DFT results

- orthorhombic Cu2ZnTiS2Se2 in Aem2, No. 39: PBEsol theoretical Eg 0.0 eV
- Fe2WMoS8 in Imm2: r2SCAN+D3(BJ) net spin moment 0.3 μ_B/atom